| compound | space group | system | experiment | functional | remark | result |
|---|---|---|---|---|---|---|
| PdIrLa | Imma, #74 | - | - | HSE | - | average DOS within approximately ±0.2 eV of the Fermi level 0.466 states/eV per atom |
| Au8Rh | I4/mmm, #139 | +3% strain along [001], no Poisson relaxation | - | GGA-PBEsol | - | average DOS within approximately ±0.2 eV of the Fermi level 0.491 states/eV per atom; ΔE vs. the undeformed cell 8.271 meV atom⁻¹; axial stress under uniaxial loading (tensile positive) 5.418 GPa |
| Ca3Ga2O6 | I4/mmm | -2% uniaxial strain along [100] | - | HSE | - | calculated smallest valence-to-conduction band gap at the same k-point 4.079 eV; median optical excitation energy 10.38 eV |
| AlSe | Fm-3m, #225 | keeping the InSe lattice | - | SCAN+rVV10 | - | average DOS within approximately ±0.2 eV of the Fermi level 0.534 states/eV per atom; Fermi-surface average of vF 7.462 10⁵ m/s |
| MoNa2OCl5 | I4mm, #107 | - | - | r²SCAN | - | hole effective mass (harmonic mean over directions) 2.037 m₀; largest single-site spin moment (m_max) 0.897 μ_B |
| NiPdPt2Fe2 | P4mm, #99 | - | - | DFT-LDA | - | volume 12.7 Å³ per atom |
| NbS2 | R-3m | +3% uniaxial strain along [1-100] | unstrained NbS2 (phase not stated): band gap = 0 eV (a metal, no gap) | HSE06+D3(BJ) | - | calculated bandgap 0.00 eV |
| Co5Ru | Cmmm, #65 | - | - | MACE-MPA-0 (machine-learned potential) | - | enthalpy of formation 0.11 eV atom⁻¹ |
| WCrN2 | Cm, #8 | - | - | HSE | - | calculated bandgap 0.00 eV |
| AuBe5-type Ni5U | - | +2% biaxial strain parallel to (001) | - | GGA-PBEsol | without LO-TO splitting | highest Γ-point phonon frequency 401 1/cm |
| GaBSi4P2 | I-4, #82 | - | - | GGA-PBEsol | - | volume 17.4 Å³ per atom |
| RhNaF6 | R-3, #148 | biaxially strained by +1% in the (0001) plane, cell otherwise fixed | - | GGA-PBEsol | - | average DOS within approximately ±0.2 eV of the Fermi level 0.908 states/eV per atom; spin polarization near the Fermi level -100 %; largest single-site spin moment (m_max) 1.191 μ_B; mean in-plane stress (negative in compression) 0.141 GPa |
| NiNb5 | Cmmm, #65 | uniaxial strain ε = -2% along [001] | - | GGA-PBEsol | - | average DOS within approximately ±0.2 eV of the Fermi level 0.990 states/eV per atom; ΔE vs. the undeformed cell 4.106 meV atom⁻¹; axial stress under uniaxial loading (tensile positive) -3.676 GPa |
| SiO2 | P-3m1, #164 | - | SiO2 (amorphous): band gap = 8.9 eV (approximate) | rev-vdW-DF2 | - | calculated bandgap 5.96 eV |
| Al4GaLa2Si | Amm2, #38 | - | - | HSE | - | volume 21.4 Å³ per atom |
| CrMo2SiN2 | P4mm | - | - | LAK | - | calculated bandgap 0.00 eV |
| CuAg3Co3Pt | P-4m2, #115 | - | - | DFT-LDA | - | total magnetic moment per atom 0.66 μB/atom |
| TiCuO3 | P-1, #2 | - | - | sX-LDA | - | total magnetic moment per atom 0.00 μB/atom |
| ZnAuAgSiS4 | I-4, #82 | - | - | PET-OMAD-S (machine-learned potential) | - | volume 20.1 Å³ per atom |
| RhIrSi2 | P2_1/m, #11 | +0.5% biaxial strain parallel to (010) | - | OFR2 | - | volume 13.9 Å³ per atom |
| In2AgLiSe4 | I-4, #82 | - | - | PBE0 | - | calculated bandgap 2.43 eV |
| In2TeS | Ima2 | - | - | r²SCAN | - | unit-cell parameter a 6.850 Å; b-axis length 8.376 Å; lattice parameter c 8.321 Å; mass density 5.416 g/cm³; average distance from each atom to its closest neighbor 2.811 Å; distance from indium to the closest atom in its first coordination shell 2.497 Å |
| AlIrTiCa | P4/nmm, #129 | -1.5% biaxial strain parallel to (110) | - | SCAN+rVV10 | - | volume 16.6 Å³ per atom |
| Ti2Ni2SiGe | P21/m | - | - | HSE | doubtful: the average over energy may be far from the value at the Fermi level itself, and can even change the other way | average DOS within approximately ±0.4 eV of the Fermi level 0.225 states/eV per atom |
| Hf6CSb | R-3 | - | - | optB88-vdW | doubtful: it includes the strain energy of another functional's geometry | enthalpy of formation -0.37 eV atom⁻¹ |
| In3BP4 | R3m, #160 | - | - | PET-MAD-S 1.6 (machine-learned potential) | - | bulk elastic modulus 77 GPa |
| Al5Zn2Ti | C2/m, #12 | +1% biaxial strain parallel to (010) | - | HSEsol | - | volume 15.9 Å³ per atom |
| Zr2RuSi3 | P63/mmc | - | - | HSE | without LO-TO splitting | highest Γ-point phonon frequency 431 1/cm |
| Al3GaY3P7 | R3m, #160 | keeping the In3GaAl3P7 lattice | - | evGW0@r²SCAN | - | calculated bandgap 1.80 eV |
| AlGaInN3 | P3m1, #156 | - | - | r²SCAN | - | CBM effective mass 0.16 m₀ |
| VPt3 | Pm-3m | - | VPt3 (phase not stated): ordered moment = 1 μB (for V, 1.7 K, atomically ordered) | DFT-LDA | - | elastic modulus C12 231.7 GPa; elastic modulus C44 161.2 GPa; largest single-site spin moment (m_max) 1.276 μ_B; Voigt-Reuss-Hill Poisson ratio ν_VRH 0.308; polycrystalline longitudinal sound velocity 5.007 km s⁻¹; polycrystalline transverse sound velocity 2.635 km s⁻¹ |
| W3Mo3Si2 | R32, #155 | biaxially strained by +2% in the (0001) plane, cell otherwise fixed | - | HSEsol+SOC | - | calculated bandgap 0.00 eV |